fluorine-terminated silicon (100) in the 2×1 reconstruction (one F at each end of every dimer), recoil ejection of SiF from the surface, SiF fragment given one common velocity, bound to the surface by 3 Si-Si bonds with its Si 1.51 Å lower than the top atom of the slab, 50° off the outward normal along a random unobstructed azimuth, 1.18 nm² lateral cell, 0 K by r2SCAN (remark: this method missed its lab check on differences between elements' cohesive energies) → ΔE for removal of neutral SiF to infinity (all atoms frozen) 6.23 eV
reconstructed (001) facet of bare monoclinic HfO2, recoil ejection of Hf from the surface, recoil of an Hf lying 0.92 Å below the topmost atom (5 Hf-O bonds to the surface) at 50° to the outward normal, random open azimuth, 1.06 nm² supercell at 0 K by r2SCAN (remark: not checked against measurements) → E_removal (neutral Hf to infinite separation, unrelaxed) 23.26 eV
initially clean Mo(100) surface with F at a coverage of 10.1 × 10¹⁴ cm⁻², recoil ejection of F from the surface, 0.79 nm² slab at 0 K, outermost F launched along the outward normal, 2 bonds to substrate Mo by PBEsol on r2SCAN geometries (remark: the same calculation in r2SCAN missed its lab check on differences between elements' cohesive energies) → E_removal (neutral F to infinite separation, unrelaxed) 5.74 eV
initially bare Al(110), then modified (added Br: 1.1 per nm²), recoil ejection of Br from the surface, kick along the outward normal to the Br atom, which has 1 Br-Al bond to the surface and is outermost, 0.90 nm² cell at 0 K by r2SCAN (remark: this method missed its lab check on differences between elements' cohesive energies) → E_removal (neutral Br to infinite separation, unrelaxed) 3.37 eV
rearranged a-Si3N4 + F + NH system, recoil ejection of Si from the surface, PKA: Si with 4 Si–N bonds to the surface, depth from topmost atom: 1.73 Å, direction: outward normal, cell: 1.16 nm², temperature: 0 K by PBEsol on r2SCAN geometries (remark: not checked against measurements; a learned potential made the glass) → E_removal (neutral Si to infinite separation, unrelaxed) 15.59 eV
Si0.5Ge0.5(100)-(2×1) with one H on each dimer atom, then H replaced by F at 6.5 per nm², recoil ejection of F from the surface, 1.22 nm² slab at 0 K, outermost F launched along the outward normal, 1 bond to substrate Si by PBEsol on r2SCAN geometries (remark: not checked against measurements) → E_removal (neutral F to infinite separation, unrelaxed) 6.95 eV
α-quartz SiO2(0001) with 9.7 geminal silanols per nm², then modified (added HF: 0.7 per nm²), recoil ejection of H2O from the surface, kick along the outward normal to the group H2O as a whole, which has no covalent bonds to the surface and whose O lies 0.68 Å below the highest atom, 1.44 nm² cell at 0 K by r2SCAN (remark: not checked against measurements) → ΔE for removal of neutral H2O to infinity (all atoms frozen) 0.78 eV
initially clean Cu(110) surface with Br at a coverage of 11.2 × 10¹⁴ cm⁻², recoil ejection of Br from the surface, 0.72 nm² slab at 0 K, outermost Br launched along the outward normal, 2 bonds to substrate Cu by r2SCAN (remark: this method missed its lab check on differences between elements' cohesive energies) → E_removal (neutral Br to infinite separation, unrelaxed) 3.70 eV
MgO(100), initially bare, with O swapped for 2 F at 2.8 nm⁻², recoil ejection of MgF from the surface, kick along the outward normal to the group MgF as a whole with ligands that it shared with its neighbours, which has 3 Mg-F and 1 F-Mg bonds to the surface and whose Mg is outermost, 1.41 nm² cell at 0 K by RPBE on r2SCAN geometries (remark: not checked against measurements) → ΔE for removal of neutral MgF to infinity (all atoms frozen) 9.32 eV
Ru(0001), with a quarter layer of O in hcp hollows (2×2), recoil ejection of O from the surface, kick 25° from the outward normal at a random open azimuth to the O atom, which has 3 O-Ru bonds to the surface and is outermost, 1.01 nm² cell at 0 K by r2SCAN (remark: this method missed its lab check on differences between elements' cohesive energies) → E_removal (neutral O to infinite separation, unrelaxed) 5.98 eV